Formula & Symmetry & System & Theory & Remark & Result \\
\hline
Pt$_{2}$Si & I4/mmm, #139 & substitutional Mn impurity at the Si site (Mn$_{\mathrm{Si}}$), 1 in 8 & r2SCAN & doubtful: the cell's symmetry or starting geometry may have kept it from a lower structure & near-Fermi-level density of states (DOS, window half-width ≈ 0.4 eV) 0.340 states/eV per atom \\
La$_{2}$Pd$_{3}$TiGe$_{4}$ & C222, #21 & substitutional Cd impurity at the Pd site (Cd$_{\mathrm{Pd}}$) (5-fold site), 1 in 9 & r2SCAN+SOC & - & near-Fermi-level density of states (DOS, window half-width ≈ 0.4 eV) 0.426 states/eV per atom \\
In3As2Sb & P-3m1 & neutral As-on-In antisite (next to 6 As), 24-atom cell & optB86b-vdW & - & near-Fermi-level density of states (DOS, window half-width ≈ 0.4 eV) 0.455 states/eV per atom \\
Zr2Rh3Si & R-3m & neutral Rh-on-Si antisite, 24-atom cell & HISS & - & near-Fermi-level density of states (DOS, window half-width ≈ 0.4 eV) 0.444 states/eV per atom \\
CrMn2Al & P4/mmm & - & PBEsol & - & near-Fermi-level density of states (DOS, window half-width ≈ 0.4 eV) 0.898 states/eV per atom; spin polarisation of the electronic states near the Fermi level -41.57 %; largest local spin magnetic moment μ$_{spin}$ 0.656 μ_B \\
Pd$_{6}$Sn$_{2}$Te & P$\bar{6}$2m, #189 & substitutional Pb impurity at the Pd site (Pb$_{\mathrm{Pd}}$) (13-fold site), 1 in 18 & PBEsol & - & near-Fermi-level density of states (DOS, window half-width ≈ 0.4 eV) 0.400 states/eV per atom \\
Co$_{4}$PdSe$_{8}$ & I$\bar{4}$m2, #119 & neutral Se monovacancy (V$_{\mathrm{Se}}$) (4-fold site), 26-atom cell & r2SCAN+rVV10 & - & near-Fermi-level density of states (DOS, window half-width ≈ 0.4 eV) 0.555 states/eV per atom \\
BaPd$_{2}$PSb & I4/mmm, #139 & neutral Ba monovacancy (V$_{\mathrm{Ba}}$), 30-atom cell & PBEsol & - & near-Fermi-level density of states (DOS, window half-width ≈ 0.4 eV) 0.469 states/eV per atom \\
AgTeF6 & P-31c & - & HISS & doubtful: this method may have relaxed the cell to another structure than the given one & near-Fermi-level density of states (DOS, window half-width ≈ 0.4 eV) 0.216 states/eV per atom \\
Heusler TaCo$_{2}$Al & - & substitutional vanadium impurity at the Co site, 1 in 16 & r2SCAN & - & near-Fermi-level density of states (DOS, window half-width ≈ 0.4 eV) 0.221 states/eV per atom; spin polarisation of the electronic states near the Fermi level 71.21 %; net spin magnetic moment per cell 18 μ_B; largest local spin magnetic moment μ$_{spin}$ 1.788 μ_B \\
Mg$_{3}$La$_{4}$Zn & P4/mmm, #123 & neutral La monovacancy (V$_{\mathrm{La}}$) (14-fold site), 32-atom cell & PBEsol & - & near-Fermi-level density of states (DOS, window half-width ≈ 0.4 eV) 1.049 states/eV per atom \\
PuPd$_{2}$ & Fd$\bar{3}$m, #227 & - & r2SCAN & - & near-Fermi-level density of states (DOS, window half-width ≈ 0.4 eV) 1.503 states/eV per atom; spin polarisation of the electronic states near the Fermi level 70.43 %; largest local spin magnetic moment μ$_{spin}$ 5.375 μ_B \\
CsF2 & I4/mmm & K substituting for Cs, 12.5% K & r2SCAN & - & near-Fermi-level density of states (DOS, window half-width ≈ 0.4 eV) 0.564 states/eV per atom \\
Ti$_{4}$ZnInO$_{2}$ & P$\bar{6}$m2, #187 & substitutional Mn impurity at the Ti site (Mn$_{\mathrm{Ti}}$) (site 1 of 2), 1 in 16 & r2SCAN & - & near-Fermi-level density of states (DOS, window half-width ≈ 0.4 eV) 0.605 states/eV per atom; spin polarisation of the electronic states near the Fermi level -1.50 %; net spin magnetic moment per cell 4.272 μ_B; largest local spin magnetic moment μ$_{spin}$ 3.851 μ_B \\
Ta$_{4}$V$_{5}$WC$_{5}$ & P3m1, #156 & substitutional B impurity at the C site (B$_{\mathrm{C}}$) (site 1 of 5), 5% B & HSEsol & - & near-Fermi-level density of states (DOS, window half-width ≈ 0.4 eV) 0.292 states/eV per atom \\
Ba$_{3}$Sc$_{2}$ZrO$_{9}$ & P$\bar{3}$m1, #164 & substitutional Y impurity at the Sc site (Y$_{\mathrm{Sc}}$), 1 in 4 & BEEF-vdW & - & near-Fermi-level density of states (DOS, window half-width ≈ 0.4 eV) 0.868 states/eV per atom \\
ScHfPd$_{6}$ & P4/mmm, #123 & substitutional Cu impurity at the Pd site (Cu$_{\mathrm{Pd}}$) (next to 8 Pd and 4 Sc), 1 in 24 & HSE06 & doubtful & near-Fermi-level density of states (DOS, window half-width ≈ 0.4 eV) 0.131 states/eV per atom \\
BaInGa$_{2}$Ge & C2, #5 & substitutional Sn impurity at the Ge site (Sn$_{\mathrm{Ge}}$), 1 in 5 & SG4 & - & near-Fermi-level density of states (DOS, window half-width ≈ 0.4 eV) 0.381 states/eV per atom \\
Cr4InGeC2 & P-6m2 & neutral Ge vacancy, 32-atom cell & r2SCAN & - & near-Fermi-level density of states (DOS, window half-width ≈ 0.4 eV) 0.720 states/eV per atom; spin polarisation of the electronic states near the Fermi level 50.45 %; net spin magnetic moment per cell 33.98 μ_B; largest local spin magnetic moment μ$_{spin}$ 2.244 μ_B \\
La$_{3}$Ag$_{3}$Zn$_{8}$ & C2/m, #12 & substitutional Hf impurity at the La site (Hf$_{\mathrm{La}}$) (site 1 of 2), 1 in 6 & vdW-DF & - & near-Fermi-level density of states (DOS, window half-width ≈ 0.4 eV) 0.593 states/eV per atom \\
Zr$_{6}$CuGa$_{2}$ & P31m, #157 & - & HSEsol & - & near-Fermi-level density of states (DOS, window half-width ≈ 0.4 eV) 0.810 states/eV per atom \\
Pd4AuZn5 & P4/mmm & - & r2SCAN & - & near-Fermi-level density of states (DOS, window half-width ≈ 0.4 eV) 0.262 states/eV per atom \\
NbCo$_{2}$ & Fd$\bar{3}$m, #227 & substitutional Mn impurity at the Nb site (Mn$_{\mathrm{Nb}}$), 1 in 8 & HSE06 & - & near-Fermi-level density of states (DOS, window half-width ≈ 0.4 eV) 0.493 states/eV per atom; spin polarisation of the electronic states near the Fermi level 1.39 %; net spin magnetic moment per cell 38.97 μ_B; largest local spin magnetic moment μ$_{spin}$ 4.158 μ_B \\
RuB & P$\bar{6}$m2, #187 & - & r2SCAN & - & near-Fermi-level density of states (DOS, window half-width ≈ 0.4 eV) 0.284 states/eV per atom \\
C15 TiCo$_{2}$ & - & substitutional Mg impurity at the Co site (Mg$_{\mathrm{Co}}$), 1 in 16 & HSE06 & - & near-Fermi-level density of states (DOS, window half-width ≈ 0.4 eV) 0.862 states/eV per atom \\
Ba$_{2}$As & I4/mmm, #139 & substitutional Sn impurity at the As site (Sn$_{\mathrm{As}}$), 1 in 10 & LDA & - & near-Fermi-level density of states (DOS, window half-width ≈ 0.4 eV) 0.524 states/eV per atom \\
Sn$_{4}$S$_{3}$Se$_{3}$Te$_{2}$ & Pm, #6 & neutral Sn monovacancy (V$_{\mathrm{Sn}}$) (next to 2 S and 4 Se), 24-atom cell & r2SCAN & - & near-Fermi-level density of states (DOS, window half-width ≈ 0.4 eV) 0.162 states/eV per atom \\
Ir$_{3}$Te$_{8}$ & R$\bar{3}$, #148 & substitutional I impurity at the Te site (I$_{\mathrm{Te}}$) (4-fold site), 1 in 32 & r2SCAN & - & near-Fermi-level density of states (DOS, window half-width ≈ 0.4 eV) 0.264 states/eV per atom \\
Ca6RuO8 & Fm-3m & V substituting for Ru, 1 in 4 & PBEsol & - & near-Fermi-level density of states (DOS, window half-width ≈ 0.4 eV) 0.279 states/eV per atom; spin polarisation of the electronic states near the Fermi level -80.82 %; net spin magnetic moment per cell 5 μ_B; largest local spin magnetic moment μ$_{spin}$ 1.103 μ_B \\
Ir$_{2}$RhNiAl$_{4}$ & P4mm, #99 & - & LDA & - & near-Fermi-level density of states (DOS, window half-width ≈ 0.4 eV) 0.331 states/eV per atom \\
ZrCu2Sn & P63/mmc & - & r2SCAN+SOC & - & near-Fermi-level density of states (DOS, window half-width ≈ 0.4 eV) 0.261 states/eV per atom \\
NbMoN$_{2}$ & Pmma, #51 & neutral Mo monovacancy (V$_{\mathrm{Mo}}$), 32-atom cell & PBEsol & - & near-Fermi-level density of states (DOS, window half-width ≈ 0.4 eV) 0.374 states/eV per atom \\